Simulation summary

We ran r2SCAN on Ta3W2Mo (space group Cmmm, orthorhombic) and found that its volume is 16.8 Å³ per atom.